Computed values

Task: estimate the DFT (r2SCAN) result for Al₈Ir₂Cr in Immm, orthorhombic.
Answer: states at the Fermi level 0.12 per eV per atom

Q: What does DFT (r2SCAN) give for La4Rh6O19 in I23?
A: The states at the Fermi level is 0.28 per eV per atom.

Q: What does DFT (r2SCAN) give for BiAl₂Ca₈ in Immm, orthorhombic?
A: The states at the Fermi level is 0.53 per eV per atom.

Task: estimate the DFT (r2SCAN) result for Mg3PtAu in Fmmm.
Answer: states at the Fermi level 0.34 per eV per atom